Relaxed structures from a DFT study of Ga on Al's site next to a vacancy of Al in Al2O3 (R-3c)

They can include metastable forms, forms that only their symmetry keeps from distorting, and reference structures, such as a clean host or a free molecule. Many lattices were held, and may come from another functional. Learned potentials proposed many of the starting structures, and made any amorphous part.

A supercell with the defect (74 Al, 1 Ga and 114 O atoms, charge -1, net moment 2 μB), relaxed in HSE06:
189
Lattice="4.7596 10.9917 -4.3321 7.1393 -9.6178 -4.3321 -11.8989 -1.374 -4.3321" pbc="T T T"
Al -0.001 0.015 -11.048
Al 0.005 -2.746 -10.578
Ga -2.54 1.259 -10.551
Al 2.386 1.362 -10.604
O -3.114 -2.867 -9.768
O 4.023 1.264 -9.776
O -3.152 2.896 -9.756
O 1.649 2.86 -9.755
O -0.928 4.118 -9.758
O -3.112 5.39 -9.753
O -3.111 -5.385 -9.75
O -0.922 -4.124 -9.741
O 1.653 -2.864 -9.742
O -0.719 -1.279 -9.725
O 4.032 -1.265 -9.731
O 1.466 -0.006 -9.743
O 6.232 0 -9.661
O -0.703 1.247 -9.731
O -3.29 -0.092 -9.607
O 8.795 1.237 -9.642
Al -4.769 -5.489 -8.923
Al 0.005 -5.503 -8.897
Al -2.371 -1.402 -8.872
Al 2.375 -1.384 -8.906
Al 7.16 -1.418 -8.941
Al -0.006 2.738 -8.918
Al -4.789 2.759 -8.881
Al 4.711 2.752 -8.911
Al -2.41 6.861 -8.906
Al 7.135 1.374 -8.684
Al -4.739 0.052 -8.495
Al -4.753 -8.234 -8.428
Al -2.383 -4.135 -8.424
Al 2.385 -4.142 -8.406
Al -0.001 0.001 -8.412
Al 4.727 -0.041 -8.426
Al 9.565 -0.006 -8.386
Al -2.388 4.119 -8.429
Al 2.373 4.118 -8.424
Al -4.756 8.267 -8.403
O 7.855 -0.127 -7.69
O 5.499 1.467 -7.687
O 8.043 2.737 -7.736
O -3.836 -9.614 -7.583
O -6.403 -8.322 -7.633
O -1.664 -8.345 -7.591
O 0.73 -6.777 -7.56
O -4.029 -6.746 -7.589
O -6.219 -5.491 -7.591
O -1.457 -5.497 -7.58
O 3.302 -5.509 -7.585
O -4.034 -4.222 -7.577
O 0.726 -4.236 -7.574
O 5.489 -4.229 -7.592
O -1.662 -2.652 -7.568
O -6.411 -2.633 -7.612
O 3.105 -2.641 -7.574
O 7.878 -2.649 -7.602
O -3.847 -1.384 -7.564
O 0.919 -1.382 -7.571
O 5.676 -1.382 -7.551
O 10.449 -1.387 -7.574
O -6.426 -0.125 -7.572
O 3.097 -0.118 -7.576
O -4.024 1.508 -7.561
O 0.74 1.485 -7.573
O 10.286 1.466 -7.58
O -1.453 2.743 -7.596
O 3.303 2.747 -7.596
O -4.033 4.031 -7.581
O 0.726 4.005 -7.588
O 5.487 4.02 -7.551
O -6.408 5.616 -7.575
O -1.655 5.612 -7.592
O 3.105 5.609 -7.581
O 0.907 6.847 -7.601
O -3.835 6.881 -7.58
O -6.407 8.136 -7.569
O -1.635 8.144 -7.558
O -4.018 9.737 -7.581
O -1.625 -0.123 -7.534
O -6.227 2.79 -7.546
Al -7.137 -6.89 -6.751
Al -4.767 -2.724 -6.755
Al -7.128 1.383 -6.752
Al 2.403 -7.033 -6.737
Al -2.379 -6.869 -6.74
Al -0.008 -2.755 -6.727
Al 4.761 -2.752 -6.735
Al 9.524 -2.757 -6.733
Al -2.385 1.374 -6.738
Al 2.399 1.388 -6.743
Al -4.757 5.499 -6.727
Al -0.006 5.483 -6.745
Al 4.755 5.481 -6.719
Al -2.278 9.716 -6.736
Al -4.764 -5.504 -6.275
Al 0.024 -5.507 -6.257
Al 4.739 -5.501 -6.284
Al 2.366 -1.375 -6.258
Al 7.168 -1.347 -6.341
Al -9.517 2.745 -6.264
Al 0.001 2.738 -6.266
Al 4.899 2.704 -6.268
Al -2.386 6.891 -6.256
Al 2.387 6.867 -6.27
Al 7.137 6.869 -6.258
Al -2.389 -1.353 -6.246
Al -7.126 -1.333 -6.218
Al -4.752 2.75 -6.249
O 3.843 -6.864 -5.456
O -7.909 0.135 -5.452
O -3.08 2.661 -5.458
O 1.656 8.34 -5.455
O 6.424 -8.127 -5.425
O -0.934 -6.859 -5.415
O -3.117 -5.602 -5.419
O 1.647 -5.6 -5.399
O 6.41 -5.595 -5.438
O -5.514 -4.022 -5.435
O -0.73 -4.016 -5.41
O 4.03 -4.006 -5.419
O -8.051 -2.736 -5.42
O -3.302 -2.741 -5.384
O 1.449 -2.746 -5.409
O 6.224 -2.736 -5.43
O -10.249 -1.484 -5.41
O -5.484 -1.504 -5.416
O -0.735 -1.493 -5.4
O 4.002 -1.488 -5.401
O -3.115 0.102 -5.404
O 1.65 0.116 -5.408
O -10.445 1.381 -5.42
O -5.701 1.392 -5.441
O -0.915 1.371 -5.408
O 3.855 1.367 -5.442
O -7.88 2.648 -5.412
O 1.656 2.637 -5.418
O -5.483 4.238 -5.402
O -0.724 4.231 -5.426
O 4.041 4.23 -5.418
O -3.298 5.506 -5.418
O 1.461 5.493 -5.425
O 6.212 5.517 -5.403
O -0.73 6.745 -5.424
O 4.028 6.763 -5.409
O 6.422 8.362 -5.409
O 3.855 9.613 -5.402
O 1.643 -8.136 -5.309
O 6.357 -0.038 -5.254
O 6.375 2.669 -5.286
Al 4.789 -8.199 -4.579
Al -2.371 -4.131 -4.562
Al 2.372 -4.117 -4.576
Al -9.52 0.007 -4.57
Al -0.005 -0.005 -4.567
Al -2.386 4.12 -4.581
Al 2.401 4.124 -4.59
Al 4.779 8.238 -4.564
Al 4.646 0.006 -4.511
Al -4.79 0.073 -4.475
Al 2.353 -6.822 -4.1
Al -4.817 -2.833 -4.149
Al 4.753 -2.759 -4.111
Al -0.01 -2.747 -4.078
Al -7.15 1.372 -4.105
Al -2.378 1.382 -4.102
Al 2.354 1.395 -4.094
Al 0.001 5.476 -4.099
Al 4.757 5.499 -4.088
O -3.933 -1.365 -3.398
O -6.269 -0.015 -3.382
O -3.988 1.306 -3.369
O 3.108 -5.369 -3.253
O -1.632 2.87 -3.269
O 3.11 2.867 -3.263
O 0.93 4.12 -3.257
O 3.107 5.387 -3.25
O 0.916 -4.118 -3.237
O -1.658 -2.85 -3.237
O 3.108 -2.852 -3.248
O 0.728 -1.26 -3.241
O -1.464 -0.001 -3.222
O 3.271 0.01 -3.243
O 0.723 1.265 -3.248
Al 2.377 -1.374 -2.393
Al -0.005 2.758 -2.41
Al -2.383 -1.335 -2.322
Al 0.006 0.004 -1.922

A supercell with the defect (74 Al, 1 Ga and 114 O atoms, charge -1), relaxed in HSE06:
189
Lattice="4.7596 10.9917 -4.3321 7.1393 -9.6178 -4.3321 -11.8989 -1.374 -4.3321" pbc="T T T"
Al 0.002 -0.016 -11.063
Al 0.003 -2.758 -10.597
Al -2.38 1.359 -10.577
Al 2.382 1.363 -10.597
O -3.107 -5.391 -9.752
O -0.915 -4.144 -9.775
O -3.104 -2.866 -9.764
O -0.714 -1.276 -9.798
O -3.326 -0.002 -9.751
O -0.728 1.275 -9.75
O 1.666 2.86 -9.756
O -0.923 4.127 -9.772
O -3.112 5.393 -9.753
O 1.65 -2.86 -9.749
O 4.025 -1.257 -9.745
O 1.458 0.005 -9.746
O 6.209 0.006 -9.737
O 4.025 1.264 -9.746
O -3.099 2.848 -9.709
Al -4.756 -5.496 -8.907
Al 0.007 -5.495 -8.908
Al -2.344 -1.387 -8.882
Al 2.369 -1.37 -8.9
Al 7.139 -1.372 -8.91
Al 0.035 2.738 -8.949
Al 4.756 2.748 -8.907
Al -4.781 2.771 -8.944
Al -2.376 6.889 -8.901
Al -4.785 -0.076 -8.478
Al -2.423 4.183 -8.46
Al -4.756 -8.248 -8.426
Al -2.377 -4.133 -8.432
Al 2.381 -4.116 -8.411
Al -0.025 0 -8.397
Al 4.755 -0.002 -8.422
Al 9.523 -0.003 -8.428
Al 2.383 4.127 -8.435
Al -4.761 8.241 -8.423
O -1.628 -0.187 -7.683
O -3.836 -9.623 -7.576
O -6.41 -8.359 -7.575
O -1.65 -8.359 -7.583
O -4.027 -6.763 -7.579
O 0.73 -6.753 -7.576
O -6.216 -5.495 -7.586
O -1.456 -5.51 -7.589
O -4.031 -4.245 -7.584
O 0.728 -4.235 -7.58
O 5.497 -4.219 -7.574
O -1.625 -2.701 -7.634
O -6.408 -2.642 -7.578
O 3.114 -2.629 -7.578
O 7.872 -2.641 -7.586
O -3.881 -1.396 -7.628
O 0.935 -1.379 -7.583
O 5.682 -1.376 -7.584
O 10.446 -1.386 -7.596
O -6.417 -0.121 -7.59
O 3.109 -0.107 -7.578
O 7.866 -0.113 -7.585
O -4.25 1.487 -7.6
O 0.724 1.49 -7.58
O 5.48 1.488 -7.587
O 10.246 1.484 -7.575
O -6.192 2.721 -7.587
O 3.292 2.753 -7.581
O 8.062 2.756 -7.575
O -1.338 2.931 -7.601
O -4.028 4.006 -7.585
O 0.692 4.005 -7.588
O 5.481 4.014 -7.581
O -6.403 5.596 -7.589
O -1.658 5.616 -7.583
O 3.1 5.602 -7.582
O -3.839 6.866 -7.582
O 0.916 6.858 -7.575
O -6.403 8.123 -7.591
O -1.656 8.131 -7.576
O -4.028 9.726 -7.58
O 3.293 -5.454 -7.528
Al -7.125 -6.87 -6.757
Al -0.029 -2.742 -6.752
Al 7.136 1.378 -6.759
Al -2.374 -6.87 -6.749
Al 2.394 -6.87 -6.743
Al -4.735 -2.741 -6.729
Al 4.761 -2.747 -6.735
Al 9.524 -2.749 -6.741
Al -7.124 1.367 -6.724
Al 2.369 1.372 -6.732
Al -4.757 5.488 -6.726
Al -0.01 5.487 -6.724
Al 4.751 5.5 -6.749
Al -2.377 9.62 -6.732
Al -4.756 -5.487 -6.264
Al 0.005 -5.492 -6.261
Al 4.764 -5.506 -6.253
Al -7.131 -1.38 -6.257
Al 2.372 -1.379 -6.256
Al 7.147 -1.379 -6.264
Al -9.518 2.739 -6.258
Al 4.75 2.746 -6.265
Al -2.386 6.876 -6.251
Al 2.371 6.876 -6.265
Al 7.137 6.879 -6.273
Al 2.39 -9.605 -6.248
Ga -2.371 -1.153 -6.231
Al -4.661 2.745 -6.175
Al -0.047 2.657 -6.181
O 4.033 -9.731 -5.395
O 1.645 -8.13 -5.397
O 6.415 -8.132 -5.398
O -0.922 -6.869 -5.417
O 3.836 -6.865 -5.393
O -3.108 -5.612 -5.415
O 1.648 -5.609 -5.403
O 6.416 -5.606 -5.404
O -5.496 -4.017 -5.414
O -0.729 -4.017 -5.413
O 4.043 -4.01 -5.402
O -3.326 -2.761 -5.409
O 1.47 -2.761 -5.416
O -8.064 -2.749 -5.414
O 6.222 -2.745 -5.415
O -10.246 -1.494 -5.403
O -5.505 -1.49 -5.399
O -0.664 -1.492 -5.398
O 4.029 -1.491 -5.414
O -7.868 0.107 -5.417
O 1.673 0.108 -5.401
O 6.385 0.103 -5.44
O -10.436 1.375 -5.405
O -5.695 1.385 -5.402
O 3.84 1.376 -5.415
O -7.867 2.637 -5.417
O 1.66 2.635 -5.411
O 6.4 2.638 -5.443
O -5.484 4.239 -5.413
O -0.719 4.236 -5.406
O 4.034 4.235 -5.414
O -3.302 5.517 -5.404
O 1.462 5.493 -5.417
O 6.213 5.504 -5.424
O -0.73 6.759 -5.416
O 4.031 6.756 -5.423
O 6.413 8.349 -5.416
O 1.653 8.352 -5.409
O 3.839 9.614 -5.408
O -3.211 0.126 -5.28
O -0.833 1.367 -5.291
O -3.134 2.738 -5.311
Al 4.761 -8.244 -4.571
Al -2.385 -4.105 -4.587
Al 2.385 -4.122 -4.582
Al -9.518 -0.004 -4.576
Al 4.742 -0.01 -4.573
Al 2.38 4.117 -4.573
Al 4.761 8.244 -4.577
Al -4.788 0.005 -4.526
Al 0.016 0.005 -4.537
Al -2.375 4.139 -4.544
Al -2.38 1.399 -4.269
Al 2.376 -6.87 -4.096
Al -4.753 -2.745 -4.087
Al 0.005 -2.745 -4.098
Al 4.764 -2.747 -4.091
Al -7.14 1.382 -4.088
Al 2.386 1.375 -4.082
Al 0.004 5.49 -4.088
Al 4.755 5.5 -4.102
O 0.923 -4.123 -3.251
O -1.654 -2.861 -3.251
O 3.115 5.378 -3.256
O 3.111 -5.389 -3.236
O 3.112 -2.861 -3.245
O -4.06 -1.284 -3.196
O 0.744 -1.274 -3.235
O -6.236 0.004 -3.238
O -1.444 -0.005 -3.23
O 3.308 -0.006 -3.246
O -4.048 1.267 -3.21
O 0.774 1.254 -3.194
O -1.651 2.877 -3.224
O 3.123 2.86 -3.246
O 0.93 4.117 -3.245
Al -2.381 -1.355 -2.421
Al 2.381 -1.373 -2.401
Al -0.011 2.737 -2.413
Al -0.008 0 -1.921
